## amorphous Ga-Zn mixed oxide with a molar Ga-to-Zn ratio of 1:1, Zn atom (neighbours O at 1.99, 2.03, 2.05, 2.12 and 2.21 Å; nearest metal Ga at 2.97 Å; 4.72 Å from the defect) at an O vacancy (charge +1; the missing O was bonded to 2 Ga and 1 Zn; nearest metals Ga at 1.7 Å, Ga at 2.9 Å, Zn at 3.0 Å, Ga at 3.0 Å and Ga at 3.7 Å)
r2SCAN results
remark: a learned potential made the glass; this form is never the stable one in HSE06
local s spin magnetization inside the PAW sphere: 0.003 electrons
p component of the local spin magnetization in the PAW sphere: 0.001 electrons
spin-up minus spin-down d occupation in the atom's PAW sphere: 0.001 electrons

## amorphous form of Ga2O3, Ga atom (neighbours O at 1.81, 1.86, 1.87 and 1.89 Å; nearest metal Ga at 2.93 Å; 4.45 Å from the defect) at an O vacancy (charge +1; the missing O was bonded to 3 Ga; nearest metals Ga at 1.7 Å, Ga at 1.7 Å, Ga at 2.5 Å, Ga at 3.1 Å and Ga at 3.1 Å)
r2SCAN results
remark: a learned potential made the glass; this form is never the stable one in HSE06
local s spin magnetization inside the PAW sphere: 0.003 electrons
p component of the local spin magnetization in the PAW sphere: 0.002 electrons
spin-up minus spin-down d occupation in the atom's PAW sphere: 0.000 electrons

## a-InGaZnO4 (cooling rate 3 K/ps), Ga atom (neighbours O at 1.85, 1.91, 2.00, 2.01 and 2.06 Å; nearest metal In at 3.03 Å; 2.21 Å from the defect) at interstitial H (charge 0; as H on metal; nearest metals Zn at 1.8 Å, Ga at 2.2 Å, Zn at 2.4 Å, Zn at 2.6 Å and Ga at 2.7 Å)
HSE06 on r2SCAN geometries results
remark: a learned potential made the glass; this form is never the stable one in HSE06
local s spin magnetization inside the PAW sphere: -0.005 electrons
p component of the local spin magnetization in the PAW sphere: -0.006 electrons
spin-up minus spin-down d occupation in the atom's PAW sphere: 0.002 electrons

## amorphous In-Ga mixed oxide with a molar In-to-Ga ratio of 1:5, In atom (neighbours O at 2.10, 2.11, 2.17, 2.18, 2.23 and 2.64 Å; nearest metal In at 3.24 Å; 3.74 Å from the defect) at an O vacancy holding one H (charge 0; as H on metal; the missing O was bonded to 1 In and 2 Ga; nearest metals Ga at 1.8 Å, Ga at 2.0 Å, In at 2.1 Å, Ga at 3.6 Å and Ga at 3.6 Å)
HSE06 on r2SCAN geometries results
remark: a learned potential made the glass; it may ionize in a larger cell; this form is never the stable one in HSE06
local s spin magnetization inside the PAW sphere: 0.004 electrons
p component of the local spin magnetization in the PAW sphere: 0.002 electrons
spin-up minus spin-down d occupation in the atom's PAW sphere: 0.000 electrons